With WC, we obtain for ZrAl3-type Pd3In (I4/mmm) (+1.5% uniaxial strain along [001]) (remark: doubtful: the average over energy may be far from the value at the Fermi level itself, and can even change the other way) a density of states within about 0.2 eV of the Fermi level of 0.440 states/eV per atom.
Calculations on Mn4CoAl5 (P4/mmm) with SOGGA11 (remark: doubtful: it includes the strain energy of another functional's geometry) yield a formation energy of -0.33 eV/atom.
Calculations on Mn2IrIn (F-43m, #216) with SevenNet-l3i5 (machine-learned potential) yield a lowest optical phonon at the zone centre (negative if imaginary) of 128.0 cm⁻¹.
Calculations on Ta4Mo3Ir (Pmmm, #47) (ε_biax = +2.4% in the (001) plane, all other strains zero) with OFR2 yield a density of states within about 0.2 eV of the Fermi level of 0.586 states/eV per atom, an energy relative to the unstrained cell of 30.92 meV/atom and a mean in-plane stress, positive in tension of 12.28 GPa.
Calculations on MnIr2Al3 (P4/mmm, #123) ((110) plane strained biaxially by -2.4%) with r2SCAN (remark: doubtful) yield an energy relative to the unstrained cell of 17.29 meV/atom and a mean in-plane stress, positive in tension of -8.692 GPa.
With r2SCAN, we obtain for HfSiO4 (F-43m, #216) ([110] axis strained uniaxially by -1.2%) a density of 3.271 g/cm³, a mean distance to the nearest neighbour of 1.669 Å, a shortest distance from Hf to its first shell of neighbours of 1.926 Å, a longest distance from Hf to its first shell of neighbours of 1.933 Å and a mean transverse strain of 0.475 %. In the lab, unstrained HfSiO4 (hafnon, I41/amd) shows a density of 6.97 g/cm³ (calculated from X-ray cell, synthetic).
With SCAN, we obtain for LaTeSe2O (P4/nmm, #129) a density of states within about 0.2 eV of the Fermi level of 0.152 states/eV per atom.
With MS-PBEl, we obtain for TiTa7 (P4/mmm, #123) ([001] axis strained uniaxially by -1%) a density of states within about 0.2 eV of the Fermi level of 1.516 states/eV per atom.
With PBE, we obtain for LaFe3Sn6 (Pmmn, #59) a formation energy of -0.15 eV/atom.
With MACE-MPA-0 (machine-learned potential), we obtain for Mn3Pd (P-4m2, #115) (remark: doubtful) a shear modulus (Hill average) of 57.85 GPa, a Young's modulus (Hill average) of 145.4 GPa, a highest zone-centre vibration of the computed cell of 208.0 cm⁻¹, a Poisson's ratio (Hill average) of 0.257, a longitudinal speed of sound in a polycrystal of 4.631 km/s and a transverse speed of sound in a polycrystal of 2.650 km/s.
With SOGGA, we obtain for Si5Se5S (Cm, #8) (fixed Ge5Se5S cell) a density of states within about 0.4 eV of the Fermi level of 0.346 states/eV per atom.
Calculations on SiSTe (P2/m, #10) with LDA yield a formation energy of -0.34 eV/atom.